DFT results

K4InBrCl4 (Cm) by r²SCAN+D3(BJ) (remark: doubtful: it includes the strain energy of another functional's geometry) → alloy formation enthalpy from the I4/m parent compounds K4InBr5 and K4InCl5 3.929 meV per atom